DFT results

We ran HSE06 on SSe5Sn6 in No. 12 and found that its theoretical energy gap is 0.0 eV.

We ran r²SCAN+U on LiCoInF6 in P42nm and found that its elastic tensor component C11 is 95.5 GPa, its elastic tensor component C12 is 72.2 GPa, its elastic tensor component C13 is 54.6 GPa, its elastic tensor component C33 is 143 GPa, its elastic tensor component C44 is 31.9 GPa and its elastic tensor component C66 is 67.9 GPa.

When FeMg3Rh4 in No. 47 is calculated with HSE06, the theoretical energy gap is 0.0 eV.

When Na5NiO2S in P4/mmm is calculated with r2SCAN, the principal component of the electric field gradient at the nickel site is -17.7 ×10²¹ V/m², the EFG asymmetry (Ni) is 0.87, the Ni quadrupolar coupling constant C_Q (absolute value) is 69.2 MHz, the frequency of the uppermost Ni NQR line is 38.8 MHz, the principal component of the electric field gradient at the oxygen site is -4.13 ×10²¹ V/m² and the EFG asymmetry (O) is 0.20.

We ran r2SCAN on Al2GeS4 in Cccm and found that its occupation n_3p per Al atom is 1.6, its occupation n_4s per Ge atom is 2.0, its VBM-referenced center of mass of the occupied Ge 4s partial DOS is -6.35 eV, its occupation n_4p per Ge atom is 1.5, its occupation n_3p per S atom is 4.7 and its VBM-referenced center of mass of the occupied S 3p partial DOS is -2.19 eV.

We ran r2SCAN on Cu3PtSr2 in No. 25 and found that its DOS at E_F with SOC is 0.36 per eV per atom.

When Ca4NTe2 in No. 139 is calculated with r²SCAN+rVV10, the ε_1 at 633 nm is 2.9 and the imaginary permittivity ε″ at 633 nm is 0.73.

When CaLaCu2Ge4 in Amm2 is calculated with r2SCAN, the ⟨V_Bader⟩(Ca) is 14.2 Å3, the ⟨V_Bader⟩(La) is 22.1 Å3, the ⟨V_Bader⟩(Cu) is 15.3 Å3 and the ⟨V_Bader⟩(Ge) is 22.6 Å3.

We ran r²SCAN+rVV10 on Br8CeCsK2 in No. 10 and found that its E_f is -1.8 eV atom⁻¹.

When Cs2Np2S5 in No. 64 is calculated with r²SCAN+rVV10, the occupation n_5p per Cs atom is 5.9, the occupation n_6d per Np atom is 2.3, the occupation n_5f per Np atom is 3.9 and the occupation n_3p per S atom is 4.6.

We ran r²SCAN shifted to the HSE06 gap on NpO5Rb4 in No. 79 and found that its ordinary-ray index of refraction at a wavelength of 589 nm is 1.81 and its c-axis refractive index at 589 nm is 1.72.

We ran r2SCAN on VCoNiZn in P4mm and found that its N(E_F) is 0.67 per eV per atom.

When NaBiMn2Cl8 in P2/m is calculated with r²SCAN+U+rVV10, the electron effective mass is 0.81 mₑ.

We ran r2SCAN on C12H9ClMnN8 in No. 2 and found that its average spin moment per Mn atom including induced moments is 4.95 μB.

When NdS6Y3 in No. 11 is calculated with HSE06 (remark: 4f levels left out), the theoretical energy gap is 1.9 eV.

When GeLa3Sb in No. 63 is calculated with r²SCAN+rVV10, the occupation n_5d per La atom is 2.1, the occupied La 5d band center relative to the Fermi level is -1.79 eV, the occupation n_4f per La atom is 0.1, the occupied La 4f band center relative to the Fermi level is -1.44 eV, the occupation n_4s per Ge atom is 1.3 and the occupied Ge 4s band center relative to the Fermi level is -7.83 eV.

We ran r2SCAN on PdAg12Au3 in P4/mmm and found that its E_f is -0.1 eV atom⁻¹.

When Ruddlesden-Popper Ba4S10Zr3 in No. 139 is calculated with r²SCAN+rVV10, the m*_DOS (electrons) is 0.78 mₑ, the effective DOS N_c (T = 300 K) is 1.7e+19 cm⁻³, the splitting between the lowest and second-lowest conduction bands is 0.01 eV, the hole effective mass is 1.7 mₑ, the density of states effective mass of holes is 2.7 mₑ and the 300 K effective density of valence-band states N_V is 1.1e+20 cm⁻³.

We ran r2SCAN on CaPd2Sr4 in No. 46 and found that its N(E_F) is 0.54 per eV per atom.

We ran r2SCAN on Cu6PdSn in No. 187 and found that its closest Cu–Cu contact distance is 2.52 Å, its nearest-neighbour bond length d(Cu–Sn) is 2.66 Å and its nearest-neighbour bond length d(Pd–Cu) is 2.66 Å.

When AlGa6Zn2 in No. 146 is calculated with r2SCAN, the occupation n_3d per Zn atom is 9.9, the occupied Zn 3d band center relative to the Fermi level is -7.81 eV, the occupation n_4s per Ga atom is 1.2, the occupied Ga 4s band center relative to the Fermi level is -5.85 eV, the occupation n_4p per Ga atom is 2.1 and the occupied Ga 4p band center relative to the Fermi level is -3.74 eV.

We ran r2SCAN on NiPtRhTi in No. 47 and found that its E_f is -0.8 eV atom⁻¹.

We ran r2SCAN on CuGePt2 in No. 69 and found that its occupation n_4p per Ge atom is 2.8 and its occupied Ge 4p band center relative to the Fermi level is -5.49 eV.

When Mo2PtRh in No. 25 is calculated with r2SCAN, the interband contribution to ε_2 at 0.5 eV is 49, the interband contribution to ε_2 at 0.75 eV is 49, the interband contribution to ε_2 at 1 eV is 40, the interband contribution to ε_2 at 1.25 eV is 37, the interband contribution to ε_2 at 1.5 eV is 30 and the interband contribution to ε_2 at 2 eV is 34.

When CuPtSb2Sr in No. 129 is calculated with r2SCAN, the DOS at E_F with SOC is 0.26 per eV per atom.

When argyrodite-type Ag7S6Ta in No. 7 is calculated with r²SCAN shifted to the HSE06 gap, the theoretical E_onset − E_g is 0.24 eV, the photon energy at which the direct absorption coefficient reaches 10 μm⁻¹ is 2.63 eV, the direct absorption coefficient at 589 nm is 1.4 per μm and the limiting efficiency of a 0.5-micrometre-thick solar cell based on the direct absorption spectrum is 22.3 %.

When AuPdScZn in No. 216 is calculated with r2SCAN, the interband contribution to ε_2 at 0.5 eV is 91, the interband contribution to ε_2 at 0.75 eV is 73, the interband contribution to ε_2 at 1 eV is 27, the interband contribution to ε_2 at 1.25 eV is 11, the interband contribution to ε_2 at 1.5 eV is 5.5 and the interband contribution to ε_2 at 2 eV is 2.7.

We ran r2SCAN on GaMgNiPd in No. 216 and found that its nearest-neighbour bond length d(Mg–Ni) is 2.62 Å, its nearest-neighbour bond length d(Mg–Pd) is 2.62 Å and its nearest-neighbour bond length d(Ni–Ga) is 2.62 Å.

When In2MgZr2 in No. 127 is calculated with r2SCAN, the ħω_p is 2.03 eV, the √⟨v_F²⟩ is 2.86 ×10⁵ m/s, the electrical resistivity times electron MFP is 36.5 ×10⁻¹⁶ Ω m², the smallest intraband plasma frequency is 1.99 eV, the maximum plasma frequency is 2.10 eV and the product of resistivity and electron mean free path along the most favourable axis is 33.0 ×10⁻¹⁶ Ω m².

When Ca2AgGe3 in Fmmm is calculated with r2SCAN, the 450 nm reflectance is 47 %, the 550 nm reflectance is 47 %, the 633 nm reflectance is 42 % and the 650 nm reflectance is 41 %.

When CrNiRh2 in Pmmm is calculated with r2SCAN, the resistivity–mean free path product along the worst axis is 8.74 ×10⁻¹⁶ Ω m².

When O24P6Ti3W in No. 146 is calculated with r2SCAN, the m* of holes parallel to the (001) plane is 20 mₑ and the hole eff. mass (c direction) is 12 mₑ.